Simulation summary

crystal; symmetry; system; theory; remark; computed band gap [eV]; experiment
trigonal Al2InNSb2; P3m1; using the InAl2NAs2 cell parameters; r2SCAN-L; -; 0.00; -
orthorhombic B2Ni3Pd; Fmm2; -2% [100] uniaxial strain; r2SCAN meta-GGA; -; 0.00; -
tetragonal Nb5Si3; I4/mcm; -1.5% [100] uniaxial strain; HISS; -; 0.00; unstrained Nb5Si3 (I4/mcm): band gap = 0 eV (metallic, no gap)
orthorhombic Ag2GeS2Se2Zn; Fmm2; -; r2SCAN meta-GGA; -; 0.42; -
NpO5S; -; freestanding sheet; SOGGA; doubtful; 0.00; -
hexagonal K2Pd; P6/mmm; -; WC; -; 0.00; -
trigonal At2Ba; P-3m1; -; HSE06+D3; -; 3.91; -
orthorhombic Cd3SSeTe; Imm2; -; DFT-LDA; -; 0.30; -